Calculated properties

Q: What does r²SCAN+rVV10 give for a regular Sn-Al bond with added 2 F near the interface of amorphous Al2O3 on SnO(001) (distance from interface 1 into the SnO: 0.7 Å) (remark: one site in one model; one charge is only metastable; the same calculation in HSE06 missed its lab check)?
A: The defect transition level (0/-2) above E_V of SnO is 0.13 eV.